Computed values

1. tetragonal Cu2GeMgSe4 in I-42m, #121: PET-MAD-S 1.6 (machine-learned potential) elastic constant C44 32.23 GPa, Poisson's ratio (Hill average) 0.333, longitudinal speed of sound in a polycrystal 4.242 km/s, transverse speed of sound in a polycrystal 2.121 km/s, elastic Debye temperature 250.2 K
2. rhombohedral BaCuInZn in R3m, #160: SevenNet-0 (machine-learned potential) elastic constant C44 11.26 GPa, Poisson's ratio (Hill average) 0.379, longitudinal speed of sound in a polycrystal 2.892 km/s, transverse speed of sound in a polycrystal 1.278 km/s, elastic Debye temperature 143.9 K